Computed values

## Co2 F8 Li1 Y1 [#97]
PBE+U results
net moment: 0.00 μB per atom

## Bi3SbSeTe5 [Cm], +2% biaxial strain in the (100) plane, other dimensions held
PBE+D3(BJ) results
mean distance to the nearest neighbour: 3.040 Å
shortest distance from Se to its first shell of neighbours: 2.870 Å
longest distance from Se to its first shell of neighbours: 2.931 Å

## MgZn4O5 [Imm2], -1.2% uniaxial strain along [010]
DFT (PBEsol) results
energy relative to the unstrained cell: 0.647 meV/atom
uniaxial stress, positive in tension: -1.369 GPa

## C2 Ge3 [#44], P = 16 GPa
GFN1-xTB (tight binding) results
volume: 12.9 Å³ per atom

## C1 N3 Nb4 [#164]
DFT (r2SCAN) results
volume: 11.1 Å³ per atom

## cubic Rb3Bi
SCAN results
volume: 45.1 Å³ per atom

## In3GaSb4 [P-43m]
DFT (LDA) results
volume: 32.2 Å³ per atom

## TiNiGeSi [Pmn21]
DFT (PBE) results
longest distance from Si to its first shell of neighbours: 2.658 Å